DFT results

With r²SCAN, we obtain for Li3UO4 (I4/mmm) a bulk modulus K of 104 GPa.
With r²SCAN, we obtain for rhombohedral IrCu₃ (R-3m) a bulk modulus K of 209 GPa.
Calculations on orthorhombic (NF₄)(BF₄) (Pbcm) with r2SCAN+rVV10 yield a bulk modulus K of 20 GPa.
With r²SCAN, we obtain for SrNiSn2 (Cmcm) a bulk modulus K of 64 GPa.
Calculations on monoclinic Mn₂As₃O₆Br (P2/c) with r2SCAN+U+rVV10 yield a bulk modulus K of 31 GPa.
With r²SCAN, we obtain for orthorhombic TaNi (Cmcm) a bulk modulus K of 231 GPa.
With r2SCAN+rVV10, we obtain for monoclinic CdHCl₃ (P2₁/m) a bulk modulus K of 18 GPa.
Calculations on monoclinic Ba₃HfTa₄O₁₅ (Pc) with r²SCAN yield a bulk modulus K of 163 GPa.
Calculations on orthorhombic BiCu₃O₆ (Cmmm) with r²SCAN yield a bulk modulus K of 164 GPa.
Calculations on monoclinic Gd₃ScTa₁₂O₃₆ (Cm) with r²SCAN yield a bulk modulus K of 139 GPa.
With r2SCAN+rVV10, we obtain for monoclinic Cu₂Ga₂Te₃S (C2) a bulk modulus K of 64 GPa.
Calculations on tetragonal Hf₂Nb₃Si₄ (P4₁2₁2) with r²SCAN yield a bulk modulus K of 184 GPa.